Simulation summary

When the reaction F* + Hf(NEtMe)4 → NEtMe* + HfF(NEtMe)3 (Hf(NEtMe)4 = tetrakis(ethylmethylamido)hafnium) on amorphous HfO2 with 6.7 F per nm² (1.19 nm² cell, gas at 10 Pa) is calculated with transition-state theory on r2SCAN+rVV10 (remark: this method missed its lab check on sticking probabilities; a higher saddle may lie on the way; crowded by its periodic images; one patch of a glass that a learned potential made; the slab has a lower form), the Arrhenius activation energy for reaction from the adsorbed state (250 °C) is 0.57 eV, the log10 of the first-order pre-exponential factor for reaction of the adsorbed species in s⁻¹ at 250 °C is 11.2, the lg(k/s⁻¹) for the reaction starting from the adsorbed state, 250 °C is 5.8, the log10 of the rate constant of the reverse reaction in s⁻¹ at 250 °C is 8.9 and the lg(rf / s⁻¹) per site, reverse reaction excluded, T = 250 °C is 4.0.